| formula | case | theory | remark | isotropic hyperfine coupling to arsenic-75 [MHz] | axial component T of the As-75 hyperfine tensor (A∥ = a_iso + 2T) [MHz] |
|---|---|---|---|---|---|
| ZB GaAs | vacancy–Se complex (V_Ga–Se_As), charge 0, spin 1, about Cs symmetry, nucleus: As with 3 Ga at 2.44 to 2.46 Å, with the most spin, mean of 2 alike | r2SCAN on HSE06 geometries | the ground state is unsure; the isotropic part lacks core polarization; in a test radical the isotropic part was over 25% off the all-electron value | 166 | 66.7 |